Calculated properties

| Compound | Case | Theory | Remark | Bader charge of O (ground state) [e] | Bader charge of O (with the core hole, counting its charge) [e] | Adsorbate's gain of Bader electrons with the core hole (which overstates the charge transfer) |
|---|---|---|---|---|---|---|
| hydroxylated (-111) face of monoclinic-phase HfO2 bearing 2.3 terminal and 2.3 bridging OH groups per square nanometer | O atom (in C8H18HfO2; bonded to C and Hf, and to Hf of the surface) of the adsorbed product of the step O-H* + O-Hf(OtBu)3* → (O)2Hf(OtBu)2* + tBuOH (earlier: Hf(OtBu)4 binds at O-H and loses OtBu as tBuOH), coverage = 0.76/nm2 | r2SCAN on r2SCAN+rVV10 geometries | the product may have lower forms | -1.24 | -0.74 | 0.24 |